DFT results

Within r²SCAN+U, Ba₃MnAsF₅ (P6₃mc) is found to have an enthalpy of formation of -3.33 eV/atom.
Within r2SCAN, Zr₂Co₃RhIn₂ (Pn3̄m) is found to have an enthalpy of formation of -0.44 eV/atom.
Within r2SCAN, Cs₂Ti₂NbTe₅ (P6̄m2) is found to have an enthalpy of formation of -0.84 eV/atom.
Within r2SCAN, HfTaN₃ (P6/mmm) is found to have an enthalpy of formation of -1.36 eV/atom.
Na₂OsF₇ (P2₁/c) was studied in r2SCAN, where its enthalpy of formation equals -2.43 eV/atom.
ZnGa₂TiO₆ (Pna2₁) was studied in r2SCAN, where its enthalpy of formation equals -2.35 eV/atom.
Within r²SCAN+rVV10, Sc(AsF₆)F₂ (R3̄m) is found to have an enthalpy of formation of -2.89 eV/atom.
Within r2SCAN, AlB2-type HfB2 (P6/mmm) is found to have an enthalpy of formation of -1.07 eV/atom. As measured, it has a formation enthalpy of -335.98 kJ/mol (AlB2 type, 298 K).
Within r²SCANh, La₅Ti₄RuO₁₈ (R3) is found to have an enthalpy of formation of -3.33 eV/atom.
Lu₆MnCo₉Si₂ (P3̄m1) was studied in r2SCAN, where its enthalpy of formation equals -0.33 eV/atom.
Within r2SCAN, VCo₂Ni₆Si₂ (Immm) is found to have an enthalpy of formation of -0.27 eV/atom.
Within r2SCAN, MgNiAl4 (I4/mcm) (no spin) is found to have an enthalpy of formation of -0.16 eV/atom.
Within r2SCAN, Sr2Ga3Si4 (Ibam) is found to have an enthalpy of formation of -0.30 eV/atom.
Within r2SCAN, Mn2Ni (Immm) is found to have an enthalpy of formation of -0.20 eV/atom.
Be₄SiN₄ (Pmm2) was studied in r2SCAN, where its enthalpy of formation equals -1.24 eV/atom.
BiInTe (P3̄m1) was studied in optB86b-vdW, where its enthalpy of formation equals 0.03 eV/atom.
Zn₃NiTe₅ (P2₁) was studied in r²SCAN+rVV10, where its enthalpy of formation equals -0.37 eV/atom.
Bi4IrO9 (R3) was studied in r2SCAN, where its enthalpy of formation equals -0.99 eV/atom.
CaRuInGe₂ (C2/m) was studied in r2SCAN, where its enthalpy of formation equals -0.46 eV/atom.
Within r2SCAN, Zr₃Si₂ (P4/mbm) is found to have an enthalpy of formation of -0.93 eV/atom. Experimentally, it has a formation enthalpy of -92 kcal/mol (tetragonal).
Within r2SCAN, TaV₂In (F4̄3m) is found to have an enthalpy of formation of 0.14 eV/atom.
NaGaTe₂ (Pna2₁) was studied in r²SCANh, where its enthalpy of formation equals -0.74 eV/atom.
Within r²SCAN+rVV10, MnPt₂AsF₃ (Imma) is found to have an enthalpy of formation of -1.65 eV/atom.
Within r²SCAN+U, Li₇Mn₂₀O₄₀ (P1) is found to have an enthalpy of formation of -1.98 eV/atom.
Within r2SCAN, YCoC₂ (Amm2) is found to have an enthalpy of formation of -0.38 eV/atom.
Mg2Pd6Ag (P42/mnm) was studied in r2SCAN, where its enthalpy of formation equals -0.41 eV/atom.
Within HSE06, FeMoO₃ (C2/m) is found to have an enthalpy of formation of -1.68 eV/atom.
MgCr(CO₃)₂ (P2₁/c) was studied in r²SCAN+U+rVV10, where its enthalpy of formation equals -1.98 eV/atom.
Within r²SCAN+rVV10, Mg2Ga2PN5 (Pc) is found to have an enthalpy of formation of -0.98 eV/atom.
Within r2SCAN, cotunnite-type titania is found to have an enthalpy of formation of -3.06 eV/atom. In the lab, TiO2 (phase not stated) shows a formation enthalpy of -944.7 kJ/mol (298 K).
CaMg3Nb5 (P4/nmm) was studied in r2SCAN, where its enthalpy of formation equals 0.02 eV/atom.
LaTa5N4 (Pca21) was studied in r2SCAN, where its enthalpy of formation equals -1.12 eV/atom.